Calculated properties

O on Bi's site in SrCa2BiN in P4/mmm was studied in HSE06, where its charge-state transition level (0/+1) referenced to the VBM equals 0.36 eV and its charge-state transition level (0/+1) under the CBM equals 0.47 eV.
Cs9InO4 in I4/mcm was studied in r2SCAN+rVV10, where its heat of formation equals -1.1 eV atom⁻¹.
Within r2SCAN, the 193Ir Mössbauer spectrum of Ca2AgIrO6 in P1 is found to have an Ir quadrupole splitting of -1.91 mm/s, a principal component of the electric field gradient at the iridium site of -12.0 ×10²¹ V/m² and a ηQ(Ir) of 0.43.
Within r2SCAN with spin–orbit coupling, ZnCo4Ti5 in P4/mmm is found to have a magneto-crystalline anisotropy energy density K_MCA of -0.066 MJ/m³ and a MCA energy of -0.014 meV per magnetic atom.
Neutral V_Si in reidite (ZrSiO4) in I41/a (μ_Si at the Si-rich limit) was studied in r2SCAN, where its defect formation energy without geometry optimisation equals 14.96 eV.
Within r2SCAN, Y2AuC in P63/mmc is found to have a principal component of the electric field gradient at the gold site of 15.9 ×10²¹ V/m², a ηQ(Au) of 0.00, an unsigned quadrupole coupling constant (QCC) of Au of 210 MHz and a highest nuclear quadrupole resonance frequency of gold of 105 MHz.
The 197Au Mössbauer spectrum of PdAu2F8 in P21/c was studied in r2SCAN, where its Au quadrupole splitting equals -2.66 mm/s, its principal component of the electric field gradient at the gold site equals -25.0 ×10²¹ V/m² and its ηQ(Au) equals 0.17.
Within r2SCAN+rVV10, Sn3Se2S in Immm is found to have a ηQ(Se) of 0.13 and a ηQ(S) of 0.13.
Mn2AsO6 in P42/mnm was studied in HSE06, where its calculated band gap equals 0.6 eV.
A disordered solid solution of (Bi0.9As0.1)2Te3 in R-3m was studied in HSE06, where its energy gap Eg from the VBM to the CB valley at k ≈ (0, 0.1, 1.18) equals 1.01 eV.
PtIrP in P21/c was studied in r2SCAN, where its principal component of the electric field gradient at the iridium site equals 9.23 ×10²¹ V/m², its ηQ(Ir) equals 0.91, its unsigned quadrupole coupling constant (QCC) of Ir equals 182 MHz and its highest nuclear quadrupole resonance frequency of iridium equals 103 MHz.
The Mössbauer hyperfine parameters of 197Au in InAu2Sr5 in I4/mcm was studied in r2SCAN, where its Au quadrupole splitting equals -1.54 mm/s, its principal component of the electric field gradient at the gold site equals -13.5 ×10²¹ V/m² and its ηQ(Au) equals 0.70.